First-principles data

Formula  Space group  System  Theory  Remark  Result
Ga3AlB4N8  Pm, no. 6  C_N (site 2 of 8), with 6.25% carbon  PBEsol+D3(BJ)  doubtful  net spin moment of the cell 0.500 μB; largest spin moment on one atom 0.185 μB
PdTe  R3m, no. 160  Bi_Te, with 16.7% bismuth  SCAN  -  density of states within about 0.4 eV of the Fermi level 0.381 states/eV per atom
Y3Pd2Ga  P4/mmm, no. 123  -  SevenNet-l3i5 (machine-learned potential)  -  bulk modulus 83 GPa
Au2SiO3  Cc, no. 9  -  MACE-MPA-0 (machine-learned potential)  -  shear modulus (Hill average) 17.52 GPa; Young's modulus (Hill average) 48.83 GPa; highest zone-centre vibration of the computed cell 961.9 cm⁻¹; Poisson's ratio (Hill average) 0.394; longitudinal speed of sound in a polycrystal 3.391 km/s; transverse speed of sound in a polycrystal 1.421 km/s
TiNb2C  P63/mmc  (10-10) surface, 13.3 Å film  HISS  doubtful: it includes the strain energy of another functional's geometry  surface energy 2.78 J/m²
Hf2ZrNbN4  P4/mmm, no. 123  neutral Nb_Zr, supercell size: 32 atoms, reference: pure elements  optPBE-vdW  doubtful: it includes the strain energy of another functional's geometry  defect formation energy 1.29 eV
ordered Sc0.8Al0.2N  I4/m, no. 87  -  r²SCAN  -  theoretical widest gap near the Fermi level 0.676 eV; theoretical gap between filled and empty levels 0.676 eV
LaPt4Zn6  P-6m2, no. 187  neutral V_Pt (10-fold site), 33-atom simulation cell  HSE  -  density of states within about 0.4 eV of the Fermi level 0.313 states/eV per atom
Mo3Ni2N  P4132  neutral H interstitial, 24-atom cell, from the pure elements  vdW-DF3-opt2  doubtful: it includes the strain energy of another functional's geometry  defect formation energy 0.16 eV
ScPd7Ge2  I4/mmm  -  r²SCAN  -  energy of formation -0.66 eV per atom
TiIr2In  I4/mmm, no. 139  neutral Ti_Ir, supercell size: 32 atoms, reference: pure elements  SevenNet-l3i5 (machine-learned potential)  -  defect formation energy 0.84 eV
BaMoO3  P63/mmc  neutral Ba vacancy (site 1 of 2), 40-atom cell  PBEsol+DMFT  -  largest lasting moment of a d shell in the paramagnet 0.535 μB; largest instantaneous moment of a d shell 1.682 μB